Calculated properties

With DFT-r2SCAN, we obtain for Mg_Si substitutional defect at a 90° Shockley partial with Si core in silicon carbide in F4̄3m (Burgers vector 1/6⟨112⟩, line along ⟨110⟩, glide plane (111), core structure: glide set, with the double-period reconstruction, one defect per 12.3 Å of line) (remark: this method missed its lab check in Si) an Eb to the dislocation (Eb > 0 attractive), EF − E_VBM = 0.52 eV of 3.01 eV and an Eb to the dislocation (Eb > 0 attractive), EF − E_VBM = 1.72 eV of 1.27 eV.

With DFT-r2SCAN, we obtain for C on P's site at the In core of the 30° Shockley partial in InP in F-43m (Burgers vector 1/6⟨112⟩, line along ⟨110⟩, glide plane (111), core structure: glide set, with its core atoms paired along the line, one defect per 16.7 Å of line) (remark: this method missed its lab check in Si; includes the potential of a charged line, which depends on the cell) a binding energy to the dislocation, positive if they attract, Fermi level 65% of the way up the gap, charge +1 at the core and -1 in the bulk of 0.48 eV and a dislocation binding energy of the defect with charge -1, positive if attractive of 0.04 eV.